{"formula": "Pd₅InP", "sg": "#123", "xc": "HSE06", "calculated band gap in the presence of spin-orbit coupling [eV]": 0.00}
{"formula": "La₂IrPdC", "sg": "#123", "xc": "r²SCAN", "bulk modulus B0 [GPa]": 109}
{"formula": "ScAg2Sb", "sg": "P4/mmm", "xc": "r²SCAN", "g(EF) [per eV per atom]": 0.28}
{"formula": "KCaInCl₆", "sg": "#163", "xc": "r²SCAN+rVV10", "⟨q_Bader⟩(K) [e]": 0.88, "⟨q_Bader⟩(Ca) [e]": 1.60, "⟨q_Bader⟩(In) [e]": 1.76, "⟨q_Bader⟩(Cl) [e]": -0.71}